Simulation summary

[r2SCAN] YSeS (space group P4/nmm): formation energy = -1.88 eV/atom